First-principles data

monoclinic ZrO₂, complex of a C dopant on an O site and a Si dopant on a Zr site, -2 charge state, on the oxygen site with 4 zirconium neighbors between 2.15 and 2.27 Å; DFT-r2SCAN; Bader charge of O (one atom 3.7 Å from the defect's centre): -1.30 e; Bader charge of Zr (one atom 3.9 Å from the defect's centre): 2.65 e; Bader charge of O (one atom 3.9 Å from the defect's centre): -1.31 e; Bader charge of O (one atom 5.0 Å from the defect's centre): -1.30 e
SiO2 in P3121, α-quartz structure, in shear on (01-11) along [-12-1-3], other stresses relaxed; DFT-r2SCAN (remark: the indices depend on the axes' setting, which may be turned 180° about c from the usual one); strain normal to the plane (at 21% shear strain): -1.6 %; strain normal to the plane (at 24.5% shear strain): -2.2 %; strain normal to the plane (at 28% shear strain): -2.6 %; strain normal to the plane (at 31.5% shear strain): -3.1 %; strain normal to the plane (at 35% shear strain): -3.7 %; strain normal to the plane (at 38.5% shear strain): -4.4 %
p(2×1)-O/Mo(110) (0.5 ML, threefold hollow), Zr atom (in C9H17N2Zr; bonded to 2 N and 5 C, and to 2 O of the surface) of reacted ZrCp(NMe2)3 (split into C9H17N2Zr (on Mo and O) and C2H6N (on Mo)), adsorbed at a surface density of 0.89 × 10¹⁴ per cm²; RPBE ΔSCF on r2SCAN+rVV10 geometries (remark: its lab check passed, but had no case like this; its calibration, in a metal, may not carry over; other products may be lower; less sure for a transition metal in a compound); core-level Zr 3d5/2 binding energy (from the Fermi level, calibrated to one measured line): 180.76 eV
a-InGaZnO₄ cooled at a rate of 3 × 10¹² K/s, O atom (bonded to 3 Ga; 3.84 Å from the defect) at interstitial H (charge -1; as H on metal; nearest metals In at 1.7 Å, Zn at 2.5 Å, Ga at 2.7 Å, Ga at 2.7 Å and Ga at 3.6 Å); DFT-r2SCAN (remark: not checked against measurements; a learned potential made the glass; usually not the lowest form at this charge; includes a lasting rearrangement of the glass; without the cell's charged background, about 0.2 eV higher per unit of positive charge; with the core hole its sign may differ); initial-state O 1s binding-energy shift (relative to its element's mean in the defect-free film): 0.10 eV; initial-state O 1s binding-energy shift (relative to the same atom without the defect): -0.02 eV
the aqueous cleavage of the Hf-O bond of HfF3-OSi(OH)3 (a cluster model of a silicate of Hf) by H2O2 (keeping its O-O bond), 3 further explicit waters, etchant at 1 mol/L, a path on which the metal first binds the new group; ωB97M-V/SMD//B3LYP-D4 (remark: this method missed its lab check; the change with temperature is unreliable; the metal has fewer neighbors than in many solids, so may react far more easily than its film; the metal may hold too few waters; ωB97M-V's barriers on metals are below measured ones; forms with a further bridge, which can be much lower, were left out); Gibbs energy barrier at 80 °C (largest rise from the reactants or any minimum reached first): 61.7 kJ/mol; log10 of the Eyring rate per bond in s⁻¹ (80 °C, 1 mol/L of etchant): 3.7
isolated slab of 6 cation layers cleaved from bulk rutile SnO₂ (P42/mnm) along the (101) plane, uncapped, biaxial strain: -2%; r2SCAN+rVV10 (remark: not checked against measurements); effective coordination number in cation layer 1 (counted from the surface, mean of both faces): 4.9; effective coordination number in cation layer 2 (counted from the surface, mean of both faces): 5.9; effective coordination number in cation layer 3 (counted from the surface, mean of both faces): 6.0
YMg4Cu in Cmmm, r2SCAN structure, axes c < a < b; DFT-HSE06; ballistic conductance per area (across the (001) plane): 0.461 ×10¹⁵ S/m²; ballistic conductance per area (across the (100) plane): 0.312 ×10¹⁵ S/m²; ballistic conductance per area (across the (010) plane): 0.297 ×10¹⁵ S/m²; ballistic conductance per area (across the (110) plane): 0.310 ×10¹⁵ S/m²; ballistic conductance per area (across the (101) plane): 0.467 ×10¹⁵ S/m²; ballistic conductance per area (across the (011) plane): 0.463 ×10¹⁵ S/m²
gas-phase dissociative electron attachment e⁻ + iPrNH2 → iPr + NH2⁻, parent molecule: isopropylamine; CCSD(T)//ωB97X-D3(BJ) (remark: not checked against measurements); thermochemical threshold energy at 0 K: 2.88 eV